Compound  Space group  Method  Electron density of states mass [m_e]  Effective density of conduction states at 300 K [per cm³]  Distance to the next conduction band [eV]  Hole mass [m_e]  Hole density of states mass [m_e]  Effective density of valence states at 300 K [per cm³]
monoclinic CdCN$_3$H$_6$I$_3$  Cc, no. 9  r2SCAN+rVV10  0.43  7e+18  0.26  2.6  5.9  3.6e+20